Calculations on Sn6AuPt2 (10-10) [P-31m, trigonal] (5.8 Å film) with DFT (PBEsol) yield a work function Φ of 4.28 eV.